First-principles data

When B2 IrAl (Pm-3m) (+1.5% biaxial strain in the (110) plane) is calculated with HSE06 hybrid DFT, the min. optical phonon freq. at Γ (imag. as negative) is 258.2 cm-1.
When ZnHgSe2 (P3m1) is calculated with SevenNet-l3i5 (machine-learned potential), the min. optical phonon freq. at Γ (imag. as negative) is 20.74 cm-1.
When Ga3Al5P8 (P3m1) is calculated with GGA-PBEsol, the min. optical phonon freq. at Γ (imag. as negative) is 41.23 cm-1, the average lattice thermal conductivity at room temperature is 39.85 W/(m K), the κL perpendicular to c at room temperature is 46.02 W/(m K), the phonon thermal conductivity along the c-axis at room temperature is 27.51 W/(m K) and the mean κ_lat of the monoisotopic crystal at room temperature is 40.58 W/(m K).
We ran GGA-PBEsol on Au3Cu (Pm-3m) ((110)-plane biaxial strain: -2%) and found that its min. optical phonon freq. at Γ (imag. as negative) is 77.76 cm-1.
We ran PET-OMat-S (machine-learned potential) on Sc2Ni2Si (Immm) and found that its min. optical phonon freq. at Γ (imag. as negative) is 132.3 cm-1.
We ran r2SCAN meta-GGA on alpha-GeTe and found that its min. optical phonon freq. at Γ (imag. as negative) is 106.0 cm-1, its average lattice thermal conductivity at room temperature is 3.365 W/(m K), its κL perpendicular to c at room temperature is 4.137 W/(m K), its phonon thermal conductivity along the c-axis at room temperature is 1.821 W/(m K) and its mean κ_lat of the monoisotopic crystal at room temperature is 3.459 W/(m K). Experiment gives it a thermal conductivity of 3 W/(m K) (1e+21 carriers per cm³, 300 K, lattice part, pristine, p-type), a thermal conductivity of 2.04 W/(m K) (lattice part) and a thermal conductivity of 7 W/(m K) (300 K).
When Cs2KNaOI2 (Immm) (+2.4% biaxial strain in the (001) plane) is calculated with GGA-PBEsol (remark: doubtful: two programs disagree under PBEsol), the min. optical phonon freq. at Γ (imag. as negative) is 24.30 cm-1.
We ran DFT-LDA on cinnabar-type HgSe (P3221) (+3% biaxial strain in the (11-20) plane) and found that its min. optical phonon freq. at Γ (imag. as negative) is 22.64 cm-1.
We ran HSE06+D3(BJ) on ZrTeS4 (P2/m) and found that its min. optical phonon freq. at Γ (imag. as negative) is -40.74 cm-1.
We ran r2SCAN meta-GGA on SiC (Imm2) ((001)-plane biaxial strain: +1.5%) and found that its min. optical phonon freq. at Γ (imag. as negative) is 327.1 cm-1.
When InPO4 (Cmmm) (+3.6% shear strain between [010] and [100]) is calculated with HSE06 hybrid DFT (remark: doubtful: two programs disagree under PBEsol), the min. optical phonon freq. at Γ (imag. as negative) is 37.39 cm-1.
When Mg3Zn2SeTe4 (R3m) is calculated with GGA-PBEsol, the min. optical phonon freq. at Γ (imag. as negative) is 23.63 cm-1.
When LuRhAu2 (P4/mmm) (keeping the ScRhAu2 lattice) is calculated with PET-OMat-S (machine-learned potential), the min. optical phonon freq. at Γ (imag. as negative) is 101.5 cm-1.
When CuF3 (C2/m) ((001)-plane biaxial strain: -1.6%) is calculated with r²SCAN+D3(BJ), the min. optical phonon freq. at Γ (imag. as negative) is 167.6 cm-1.
We ran GGA-PBEsol on L12 Pt3Ag (Pm-3m) and found that its min. optical phonon freq. at Γ (imag. as negative) is 125.0 cm-1.
When CaTlSeCl (R3m) (keeping the CaTlSeBr lattice) is calculated with rVV10, the min. optical phonon freq. at Γ (imag. as negative) is 53.98 cm-1.